Computed values

When the (001) surface plane of tetragonal ZnMn2F6 (zinc manganese fluoride) (P4_2/mnm, No. 136) (terminated by half a layer of ZnF2, with MnF2 beneath, from the bulk band edges) is calculated with HSE06, the ionization potential is 6.6 eV.

When the (102) chalcopyrite BCuSe2 surface (Se-terminated, with Cu2B2Se2 beneath, from the bulk band edges) is calculated with HSE06, the ionization potential is 5.5 eV.